First-principles data

SiO2/Si(001), Si dangling bond (backed by three Si, a model of the Pb1 centre) near the interface, in the silicon, 0.7 Å away from interface 2
functional: HSE
remark: one site in one model; one charge is only metastable; this method failed its lab check
Fermi energy relative to the Si VBM at which charge states +1 and 0 are equally stable: -0.14 eV